Simulation summary

| compound | symmetry | system | theory | remark | result | measured |
|---|---|---|---|---|---|---|
| 1T-HfS2 | #164 | two-dimensional structure, 1 layer | PBE+D3(BJ) | - | enthalpy of formation -1.6 eV atom⁻¹ | - |
| B2 PtAl | - | neutral Al on the Pt site (Al(Pt)), 32-atom cell, Pt-rich | LDA | doubtful: it includes the strain energy of another functional's geometry | formation enthalpy 3.4 eV | - |
| La2Sn(10-10) surface | #194 | 4.9 Å film | PBE | - | mean distance to the closest neighbouring atom 3.264 Å; geometric slab thickness excluding atomic radii 3.612 Å; shortest interatomic distance 3.160 Å | - |
| Ag2CdO4 | #141 | neutral Ag vacancy (V(Ag)), 28-atom cell, from the pure elements | PET-OMat-S (machine-learned potential) | - | formation enthalpy 3.8 eV | - |
| ordered Hf0.25Ti0.75O2 | #21 | - | PBEsol | doubtful | harmonic mean of the directional hole effective masses 2.448 m₀ | - |
| ordered HgTe0.25S0.75 | #215 | - | PBEsol+D3(BJ) | - | compression modulus 60 GPa | - |
| Fe3CoPdNi | #8 | - | PET-OMat-S (machine-learned potential) | - | modulus of rigidity (Hill average) 60.02 GPa; VRH-averaged elastic modulus E 159.3 GPa; νH 0.327; longitudinal wave speed cL in a polycrystal 5.120 km/s; transverse elastic wave velocity in the polycrystal 2.594 km/s; Debye temperature from elastic constants 376.6 K | - |
| Sr2F3Cl(11-20) surface | #160 | 4.2 Å film | PBE0@PBE | - | E_vac − E_VBM 8.3 eV | - |
| Ag2CdHgAs2S6 | P1 | - | PET-OMat-S (machine-learned potential) | - | modulus of rigidity (Hill average) 13.20 GPa; VRH-averaged elastic modulus E 34.00 GPa; ω_max(Γ) of the simulation cell 355.9 cm⁻¹; AgHgAsS3–AgCdAsS3 mixing energy (Cc endmembers as reference) 0.598 meV per atom; νH 0.287; longitudinal wave speed cL in a polycrystal 2.945 km/s | - |
| ordered InTe0.5Se0.5 | #8 | two-dimensional structure, 1 layer | PBE+D3(BJ) | - | energy of cleavage 0.3 J/m2 | - |
| Cd2SSe | P4/mmm | (110) surface, 10.9 Å film | RPBE | - | conduction band minimum below the vacuum level 4.7 eV | - |
| Mg2TiGeO6 | #146 | - | PBE | - | conduction-band effective mass 1.26 m₀ | - |
| Li2Sr6SbAsO12 | #148 | - | HSE06 | doubtful: it includes the strain energy of another functional's geometry | LiSr3SbO6–LiSr3AsO6 mixing energy (R-3c endmembers as reference) 1.732 meV per atom | - |
| FeCoB2(010) surface | #38 | 7.2 Å film | r²SCAN+rVV10 | - | net magnetic moment μ 0.7 μB per atom | - |
| wurtzite LiI(10-10) surface | - | 15.8 Å film | PBE | - | conduction band minimum below the vacuum level 2.2 eV | LiI (Fm-3m): electron affinity = 1.4 eV |
| 2H-WTe2 | P63/mmc | sheet, 4 layers | HSE06@PBE | - | E_vac − E_VBM 4.7 eV | - |
| GaAlAsP | #6 | - | MACE-MPA-0+D3(BJ) (machine-learned potential) | - | enthalpy of formation -0.4 eV atom⁻¹ | - |
| ordered Hf0.6Zr0.4S2 | #12 | two-dimensional structure, 2 layers | vdW-DF-C09 | - | conduction band minimum below the vacuum level 5.3 eV | - |
| Cu4BiAsP2S4 | #6 | - | PBE | doubtful: it includes the strain energy of another functional's geometry | enthalpy of formation -0.1 eV atom⁻¹ | - |
| Ag2AlGaAs2I2 | #5 | - | SevenNet-l3i5 (machine-learned potential) | - | V/N 30 Å³ per atom | - |
| Al3PAsSb(010) surface | #44 | 6.2 Å film | PBE | - | calculated E_gap 0.0 eV | - |
| ordered Sn0.5Si0.5O2 | #82 | - | PBEsol | - | lattice constant a 5.258 Å; c-axis length 7.736 Å | - |
| Heusler TiFe2Sn(110) surface | - | 8.4 Å film | PBE | doubtful | WF 4.3 eV | - |
| RuPt2 | #71 | neutral Ru vacancy (V(Ru)), 27-atom cell, Pt-rich | MS2 | doubtful: it includes the strain energy of another functional's geometry | formation enthalpy 1.4 eV | - |
| BiSbTe3 | #26 | neutral Bi vacancy (V(Bi)) (site 2 of 2), 40-atom cell, from the pure elements | PBE+D3(BJ) | - | formation enthalpy 1.9 eV | - |
| La2Pt3AuSn3Si | P1 | - | PET-OMat-S (machine-learned potential) | - | compression modulus 94 GPa | - |
| RuNbO4 | Cmmm | - | r2SCAN | - | lattice constant a 6.507 Å; unit-cell parameter b 6.606 Å; c-axis length 3.126 Å | - |
| VNi2 | - | (001)-oriented film, about 8 Å thick, with Ag for the outermost Ni | PBE | - | average DOS within approximately ±0.2 eV of the Fermi level 0.859 states/eV per atom | - |
| As2S3 | - | two-dimensional structure | revTPSS | - | conduction-band effective mass 0.87 m₀ | - |
| ordered Hf0.5Ti0.5O2 | #109 | - | HSE06 | - | calculated E_gap 4.0 eV | Hf0.5Ti0.5O2 (orthorhombic, Pbcn): optical gap = 3.42 eV (film, annealed, indirect allowed transition, XPS Hf:Ti 0.38:0.62, optical absorption) |
| GeSb2Te4 | R3m | - | HSE06 | doubtful: the step to a band edge, which was taken from another method's bands, may not hold here | calculated E_gap 0.3 eV | - |
| B31 NiSi(110) surface | - | 7.0 Å film | PBEsol | - | WF 4.7 eV | NiSi (Pnma): work function = 4.84 eV (approximate value) |